Simulation summary

Formula & Space group & System & Theory & Remark & ¹¹B isotropic HFCC [MHz] & ¹¹B anisotropic hyperfine constant b (A∥ = a + 2b) [MHz] \\
\hline
BN & F-43m & Cu on B's site, charge +1, spin 3/2, about Td symmetry, nucleus: B with 4 N at 1.56 to 1.57 Å, 3.62 Å from the atom with the most spin, mean of 6 alike & HSE06 & in a test radical the isotropic part was over 25% off the all-electron value & -0.33 & 0.37 \\